First-principles data

absorbed moisture (a single H2O, molecular or as two -OH groups) in amorphous indium-gallium-zinc oxide with a metal atom ratio of 1:2:1, at a site beside a void where it rests at charge 0 as two hydroxyls, with O bonded to Ga at 1.96 Å, Ga at 1.98 Å, and O bonded to In at 2.22 Å, In at 2.27 Å, In at 2.28 Å by HSE06 hybrid DFT (remark: a learned potential made the glass; not checked against measurements, and a related check on crystals missed; one site in one model; includes a lasting rearrangement of the glass) -> energy as two hydroxyls less that as the whole molecule -0.76 eV